Calculated properties

| Crystal | Space group | System | Functional | Remark | top zone-centre optical mode [cm-1] |
|---|---|---|---|---|---|
| SiAsS | P-1 | -1.2% uniaxial strain along [100] | HSE06+D3 | without LO-TO splitting | 559 |
| CsOsF6 | R-3m | - | DFT-HSE06 | without LO-TO splitting | 693 |
| NiAl4Ga | P4/mmm | - | DFT-PBEsol | without LO-TO splitting | 339 |
| AlAs2Ga3InSb3 | #8 | 4.5 GPa | DFT-HSE06 | without LO-TO splitting | 357 |
| B2CaO6Si | #148 | - | DFT-HSE06 | without LO-TO splitting | 1285 |
| Hg2Mg2Te7Zn3 | #160 | - | DFT-HSE06 | without LO-TO splitting | 281 |
| CGePb2 | #186 | - | N12 | without LO-TO splitting | 437 |
| tungsten trioxide | #14 | +1.2% shear deformation between [001] and [010] | DFT-PBEsol | without LO-TO splitting | 1059 |
| SiSn9 | #160 | +3% biaxial strain parallel to (0001) | PET-MAD-S 1.6 (machine-learned potential) | without LO-TO splitting | 308 |
| BaPt2Zn3 | #191 | - | DFT-PBEsol | without LO-TO splitting | 209 |
| B6MnTi2 | #166 | - | PET-OMat-S (machine-learned potential) | without LO-TO splitting | 926 |
| AsF5N2 | #71 | - | rVV10 | without LO-TO splitting | 2322 |